DFT results

With PET-OMat-S (machine-learned potential), we obtain for the (100) surface plane of Cd3Mg2S5 (#119) (6.1-Å-thick slab) a surface energy σ of 0.5 J/m².

With mBEEF, we obtain for Y3AsS2 (#71) a DOS within ~0.2 eV of E_F of 0.367 states/eV per atom.

Calculations on the (010) surface plane of Ni3CoFe2 (#65) (20.9-Å-thick slab) with DFT (LDA) yield a DOS within ~0.2 eV of E_F of 0.872 states/eV per atom, a spin polarisation of the electronic states near the Fermi level of -61.16 % and a maximum atom-resolved spin moment of 2.902 μ_B.

Calculations on a (100)-oriented film of MgCaSb2 (~9 Å thick ({100} of the parent tetragonal lattice)) with DFT (PBEsol) yield an electron affinity χ of 3.7 eV.